Computed values

At the rev-vdW-DF2 level, the reaction Ru(CH2CHCHCH2)(PhEt)* → Ru(cyclo[C(CH2CH2)CHCHCHCHCH])(CH2CHCHCH2)* + H* on Ru(10-15) precovered with 5.9 CO per nm² (1.69 nm² cell, PhEt: ethylbenzene) (remark: this method missed its lab check on clean surfaces' barriers; an adsorbed state may be short-lived) shows a forward barrier E_a,fwd, referenced to the adsorbed reactant of 1.10 eV.
At the rev-vdW-DF2 level, CH₃CH₂C(O)CHCCCH* dissociation to CH₂CH₂C(O)CHCCCH* + H* at the (100) surface of iridium (remark: this method missed its lab check) shows a forward barrier E_a,fwd, referenced to the adsorbed reactant of 0.42 eV.
According to r2SCAN+rVV10//rev-vdW-DF2, AlI₃* → AlI₂* + I* on Al/Ni-terminated NiAl(110) with 1.2 iPr-dad per nm² (1.64 nm² cell, iPr-dad: 1,4-diisopropyl-1,4-diazabutadiene) (remark: the same calculation in rev-vdW-DF2 missed its lab check on clean surfaces' barriers; an adsorbed state may be short-lived; an earlier saddle may be higher) has a forward barrier E_a,fwd, referenced to the adsorbed reactant of 0.01 eV.
At the optB88-vdW//rev-vdW-DF2 level, CH₃CH₂I(ads) → CH₂CH₂I(ads) + H(ads) on acetylacetonate-covered Rh(111) (1.9 ligands/nm²) (1.57 nm² cell, acac: acetylacetonate) (remark: the same calculation in rev-vdW-DF2 missed its lab check on clean surfaces' barriers) shows a forward barrier E_a,fwd, referenced to the adsorbed reactant of 1.07 eV.
At the RPBE//rev-vdW-DF2 level, the dissociation of adsorbed HCOOH into adsorbed COOH and H on Cl-precovered Mo(321) (7.2 Cl atoms per nm²) (cell cross-section 1.11 nm^2) (remark: the layer rearranges into a higher form than its reference, and a lower one may exist; the barrier may be too high, as the path starts above the reactants' lowest state; the reactant is unbound in this method, so this means little) shows a forward barrier E_a,fwd, referenced to the adsorbed reactant of 0.32 eV.
At the optB88-vdW//rev-vdW-DF2 level, the reaction Al(Me-amd)I* → AlI* + Me-amd* on Al/Cu-terminated θ-CuAl2(101) (Me-amd: N,N'-dimethylacetamidinate) (remark: the same calculation in rev-vdW-DF2 missed its lab check) shows a forward barrier E_a,fwd, referenced to the adsorbed reactant of 0.75 eV.
According to RPBE//rev-vdW-DF2, CH₂C(C)NCCHN(a) → CHC(C)NCCHN(a) + H(a) on CoSi₂(110)-Co/Si has a forward barrier E_a,fwd, referenced to the adsorbed reactant of 0.61 eV.